Simulation summary

Compound & System & Functional & Remark & Result \\
\hline
gas-phase reaction Al(CH3CH(CH3)O)(N(CH3)2)2 → Al(CH3CH(CH2)O)(N(CH3)2) + HN(CH3)2 & - & RPBE//PBE0-D3(BJ) & not checked against measurements & ΔH_298K of reaction 124.5 kJ mol⁻¹ \\
gas-phase reaction HCl + Si(NH2)(OSiH3)3 → NH3 + SiCl(OSiH3)3 & second reactant: a molecular model of an amino group on oxide; surface modeled: silicon oxynitride & PW6B95-D3(BJ)//ωB97X-D3(BJ) & not checked against measurements & 298 K reaction enthalpy -31.2 kJ mol⁻¹ \\
gas-phase silylation reaction Rh(CH2CHCH2)(CO)2 + SiH4 → Rh(SiH3)(CO)2 + CH3CHCH2 & - & PW6B95-D3(BJ)//ωB97X-D3(BJ) & not checked against measurements & 298 K reaction enthalpy 51.1 kJ mol⁻¹ \\
gas-phase reaction Al(dmap)Cl2 → AlHCl2 + CH3N(CH3)CH2C(CH3)O & dmap: 1-dimethylamino-2-propoxide & optB88-vdW//PBE0-D3(BJ) & not checked against measurements & ΔH_298K of reaction 295.2 kJ mol⁻¹ \\
the gas-phase abstraction Al(CH3)2Cl + SiCl3 → Al(CH3)2 + SiCl4 & - & CCSD(T)//ωB97X-D3(BJ) & - & 298 K reaction enthalpy 57.0 kJ mol⁻¹ \\
gas-phase reaction LaBr3 + H2O → LaBr2(OH) + HBr & - & r²SCAN-D4//PBE0-D3(BJ) & not checked against measurements & ΔH_298K for the reaction 43.4 kJ mol⁻¹ \\
gas-phase reaction Si(CH3)3(N(CH3)2) + HOSiH2OSiH2OH → Si(CH3)3(OSiH2OSiH2OH) + HN(CH3)2 & second reactant: a molecular model of a pair of neighbouring silanols; surface modeled: silica & PBE0-D3(BJ)//ωB97X-D3(BJ) & not checked against measurements & 298 K reaction enthalpy -71.1 kJ mol⁻¹ \\
gas-phase reaction Ge(nBu)Cl3 → GeHCl3 + C4H8 & C4H8: 1-butene & ωB97M(2)//PBE0-D3(BJ) & not checked against measurements & ΔH_298K for the reaction 137.8 kJ mol⁻¹ \\
vapor-phase ligand metathesis of InF3 with AlI3 giving InF2I and AlFI2 & - & r²SCAN-D4//ωB97X-D3(BJ) & not checked against measurements & 298 K reaction enthalpy -129.6 kJ mol⁻¹ \\
gas-phase reaction CH3NHCH2CH2N(CH3)CH3 → CH3NHCH2CH2NCH3 + CH3 & - & ωB97M(2)//PBE0-D3(BJ) & not checked against measurements & ΔH_298K of reaction 321.4 kJ mol⁻¹ \\
gas-phase reaction Si(CH3)3(NHSi(CH3)3) + SiH3NHSiH3 → Si(CH3)3(N(SiH3)2) + Si(CH3)3(NH2) & second reactant: a molecular model of an imide bridge; surface modeled: silicon nitride & PBE0-D3(BJ)//ωB97X-D3(BJ) & not checked against measurements & 298 K reaction enthalpy -4.6 kJ mol⁻¹ \\
gas-phase reaction Rh(EtCp)(chd) → Rh(chd) + EtCp & chd: 1,3-cyclohexadiene & PBE0-D3(BJ) & not checked against measurements; a structure keeps a stray imaginary mode & ΔH_298K of reaction 433.9 kJ mol⁻¹; ΔS_reaction (T = 298 K, P = 1 bar) 223 J/(mol K) \\
gas-phase reaction InMe2Cl + H2O → InMeCl(OH) + CH4 & - & r²SCAN-D4//PBE0-D3(BJ) & not checked against measurements & ΔH_298K for the reaction -57.8 kJ mol⁻¹ \\
gas-phase reaction Al(OMe)3 + H2S → Al(OMe)2(SH) + MeOH & - & ωB97M-V//PBE0-D3(BJ) & not checked against measurements & ΔH_298K for the reaction 22.6 kJ mol⁻¹; G(products) − G(reactants) at 298 K and 1 bar 17 kJ mol⁻¹; G(products) − G(reactants) at 500 K and 1 bar 12 kJ mol⁻¹; G(products) − G(reactants) at 700 K and 1 bar 6 kJ mol⁻¹ \\
the gas-phase protolysis SiH2I2 + HCOOH → SiHI2OCHO + H2 & - & PBE0-D3(BJ)//ωB97X-D3(BJ) & - & 298 K reaction enthalpy -61.4 kJ mol⁻¹ \\
gas-phase reaction Al(CH3O)Cl2 → Al(CH3O)Cl + Cl & - & optB88-vdW//PBE0-D3(BJ) & not checked against measurements & ΔH_298K of reaction 465.3 kJ mol⁻¹ \\
gas-phase reaction SiH3N(CH3)2 → SiHN(CH3)2 + H2 & - & RPBE//PBE0-D3(BJ) & not checked against measurements & ΔH_298K of reaction 124.8 kJ mol⁻¹ \\
gas-phase reaction Al(C2H5)2Br → Al(C2H5)Br + C2H5 & - & r²SCAN+rVV10//PBE0-D3(BJ) & not checked against measurements & ΔH_298K of reaction 288.8 kJ mol⁻¹ \\
gas-phase reaction MoOF4 + Si(NH2)(OSiH3)3 → MoO(NH2)F3 + SiF(OSiH3)3 & second reactant: a molecular model of an amino group on oxide; surface modeled: silicon oxynitride & CCSD(T)//ωB97X-D3(BJ) & not checked against measurements & 298 K reaction enthalpy -44.1 kJ mol⁻¹ \\
gas-phase oxidative addition of Si2H6 to IrCl(CO)3 to form Ir(SiH3)2Cl(CO)3 & - & ωB97M-V//ωB97X-D3(BJ) & this method missed its lab check on transition metals' reaction enthalpies & 298 K reaction enthalpy -110.2 kJ mol⁻¹; ΔG_rxn (100 °C, 1 bar) -47.8 kJ mol⁻¹; ΔG_rxn (200 °C, 1 bar) -30.4 kJ mol⁻¹; ΔG_rxn (300 °C, 1 bar) -13.2 kJ mol⁻¹; ΔG_rxn (400 °C, 1 bar) 4.0 kJ mol⁻¹ \\
gas-phase reaction Al(CH3CH(CH3)O)I2 → Al(CH3)I2 + CH3CHO & - & rev-vdW-DF2//PBE0-D3(BJ) & not checked against measurements & ΔH_298K of reaction 152.2 kJ mol⁻¹ \\
the gas-phase abstraction MoH2Cp2 + CH3 → MoHCp2 + CH4 & - & PBE0-D3(BJ)//ωB97X-D3(BJ) & the same calculation in ωB97M-V missed its lab check on transition metals' reaction enthalpies & 298 K reaction enthalpy -155.0 kJ mol⁻¹ \\
gas-phase reaction Ge(OiPr)4 → GeH(OiPr)3 + Me2CO & - & ωB97M(2)//PBE0-D3(BJ) & not checked against measurements & ΔH_298K for the reaction 101.8 kJ mol⁻¹ \\
gas-phase reaction ZrCl4 + NH3 → ZrCl3(NH2) + HCl & - & ωB97M(2)//PBE0-D3(BJ) & not checked against measurements & ΔH_298K for the reaction 77.7 kJ mol⁻¹ \\